Compound; Symmetry; Case; Method; Result
Cd₃SSeTe; P3m1; (112̄0) surface, 8.8 Å film; PBE; "mean distance to the closest neighbouring atom 2.608 Å; extent of the slab's atomic coordinates along the surface normal 7.650 Å; minimum nearest-neighbour distance 2.502 Å"
Hf₂CN; P4/mmm; (110) surface, 6.8 Å film; PBEsol; "mean distance to the closest neighbouring atom 2.225 Å; extent of the slab's atomic coordinates along the surface normal 4.698 Å; minimum nearest-neighbour distance 2.160 Å"
triclinic RuP₄; -; (001) surface, 4.7 Å film; PBEsol; "mean distance to the closest neighbouring atom 2.222 Å; extent of the slab's atomic coordinates along the surface normal 4.020 Å; minimum nearest-neighbour distance 2.191 Å"
zinc tin oxide ZnSnO₃; C2/m; (001) surface, 6.0 Å film; PBE; "mean distance to the closest neighbouring atom 1.957 Å; extent of the slab's atomic coordinates along the surface normal 4.766 Å; minimum nearest-neighbour distance 1.903 Å"
TiSi2; -; (001) film, about 7 Å thick, with Al for the outermost Si; PBEsol; "mean distance to the closest neighbouring atom 2.538 Å; vertical distance between the top and bottom atoms 5.873 Å; substituent–host nearest-neighbor distance in the film 2.560 Å"
Sb₂SeTe₂; R3m; 2D sheet, 3 layers; PBE+D3(BJ); "mean distance to the closest neighbouring atom 2.948 Å; vertical distance between the top and bottom atoms 26.74 Å; mean interlayer spacing ⟨d⟩ 9.753 Å"
WN; P63mc; (10-10) surface, 7.5 Å film; PBEsol; "mean distance to the closest neighbouring atom 1.972 Å; extent of the slab's atomic coordinates along the surface normal 5.929 Å; minimum nearest-neighbour distance 1.917 Å"
Pd-Pt compound PdPt₃; Pm3̄m; (111) surface, 6.9 Å film; PBE; "mean distance to the closest neighbouring atom 2.781 Å; extent of the slab's atomic coordinates along the surface normal 4.820 Å; minimum nearest-neighbour distance 2.777 Å"
Pt-Ag-Cu compound PtAgCu₂; Pmm2; (110) surface, 4.4 Å film; r2SCAN; "mean distance to the closest neighbouring atom 2.591 Å; extent of the slab's atomic coordinates along the surface normal 2.520 Å; minimum nearest-neighbour distance 2.545 Å"
CoCu; P-6m2; (11-20) surface, 3.7 Å film; PBEsol; "mean distance to the closest neighbouring atom 2.314 Å; extent of the slab's atomic coordinates along the surface normal 2.437 Å; minimum nearest-neighbour distance 2.129 Å"
Pd2Au; Cmcm; (001) surface, 4.0 Å film; PBEsol; "mean distance to the closest neighbouring atom 2.717 Å; extent of the slab's atomic coordinates along the surface normal 2.087 Å; minimum nearest-neighbour distance 2.694 Å"
titanium tin selenide TiSnSe₄; P2/m; 2D sheet, 2 layers; PBE+D3(BJ); "mean distance to the closest neighbouring atom 2.591 Å; vertical distance between the top and bottom atoms 9.200 Å; mean interlayer spacing ⟨d⟩ 6.012 Å"
Ti₇C₂N₅; C2/m; (001) surface, 13.2 Å film; PBEsol; "mean distance to the closest neighbouring atom 2.030 Å; extent of the slab's atomic coordinates along the surface normal 12.22 Å; minimum nearest-neighbour distance 1.927 Å"
tantalum niobium nitride Ta₂NbN₃; -; thin (101̄0)-oriented layer, about 14 Å thick (on the ordered crystal's own axes), with P for the outermost N; PBEsol; "mean distance to the closest neighbouring atom 2.130 Å; vertical distance between the top and bottom atoms 14.06 Å; substituent–host nearest-neighbor distance in the film 2.529 Å"
SnGeF₄; P2₁; 2D sheet, 1 layer; rVV10; "mean distance to the closest neighbouring atom 2.008 Å; vertical distance between the top and bottom atoms 6.677 Å; a 4.595 Å; cell length b 5.157 Å"
rhombohedral Sb₂Se₃; -; 2D sheet, 2 layers; PBE+D3(BJ); "mean distance to the closest neighbouring atom 2.830 Å; vertical distance between the top and bottom atoms 16.28 Å; mean interlayer spacing ⟨d⟩ 9.406 Å"
AgAlSSe; Cc; (010) surface, 12.5 Å film; PBE; "mean distance to the closest neighbouring atom 2.377 Å; extent of the slab's atomic coordinates along the surface normal 11.59 Å; minimum nearest-neighbour distance 2.258 Å"
lead calcium oxide PbCaO₂; Pmma; (100) surface, 7.4 Å film; PBE; "mean distance to the closest neighbouring atom 2.276 Å; extent of the slab's atomic coordinates along the surface normal 5.027 Å; minimum nearest-neighbour distance 2.219 Å"
scandium copper silicide ScCuSi; -; thin (101̄0)-oriented layer, about 11 Å thick (on the ordered crystal's own axes), with Mg for the outermost Sc; PBEsol; "mean distance to the closest neighbouring atom 2.525 Å; vertical distance between the top and bottom atoms 9.975 Å; substituent–host nearest-neighbor distance in the film 2.657 Å"
Hf₂CO; R3̄m; (101̄0) surface, 3.7 Å film; PBEsol; "mean distance to the closest neighbouring atom 2.092 Å; extent of the slab's atomic coordinates along the surface normal 3.845 Å; minimum nearest-neighbour distance 1.988 Å"
orthorhombic PtSi; -; (010) surface, 3.6 Å film; PBEsol; "mean distance to the closest neighbouring atom 2.420 Å; extent of the slab's atomic coordinates along the surface normal 2.620 Å; minimum nearest-neighbour distance 2.420 Å"
thortveitite-type Sc₂Si₂O₇; -; (110) surface, 5.1 Å film; PBEsol; "mean distance to the closest neighbouring atom 1.706 Å; extent of the slab's atomic coordinates along the surface normal 4.029 Å; minimum nearest-neighbour distance 1.628 Å"
CuPt-ordered GaAlAs₂; -; (112̄0) surface, 6.0 Å film; PBEsol; "mean distance to the closest neighbouring atom 2.453 Å; extent of the slab's atomic coordinates along the surface normal 4.504 Å; minimum nearest-neighbour distance 2.439 Å"
iron palladium silicide FePdSi₄; R3̄m; (112̄0) surface, 7.5 Å film; PBEsol; "mean distance to the closest neighbouring atom 2.301 Å; extent of the slab's atomic coordinates along the surface normal 5.807 Å; minimum nearest-neighbour distance 2.259 Å"